When the etch step (*O)3SiF + F(g) → (*O)2SiF2 + *O• (F• breaking the Si-O back bond, from the Si side) on α-cristobalite SiO₂(101) with an F coverage of 4.9 nm⁻² (1.63 nm² surface cell) is calculated with HSE06-D3(BJ)//r2SCAN+rVV10 (remark: not checked against measurements), the adsorption energy of the unreacted molecule (negative = exothermic) is -0.13 eV and the reaction energy with the separated reactants as the zero of energy is -0.77 eV.